optB86b-vdW predicts that GeLu2S2Si [P-4m2] (remark: doubtful: it includes the strain energy of another functional's geometry) has a mixing enthalpy with respect to P4/nmm LuGeS and P4/nmm LuSiS of 5.972 meV per atom.